We ran DFT-r2SCAN on Mg4RhPtIn2 [P-6m2] and found that its permittivity at 633 nm (ε1) is -2.1 and its permittivity at 633 nm (ε2) is 16.

We ran DFT-r2SCAN on Ba₂Ni₄Ga₃Si [P4̄m2, no. 115] and found that its permittivity at 633 nm (ε1) is -7.0 and its permittivity at 633 nm (ε2) is 12.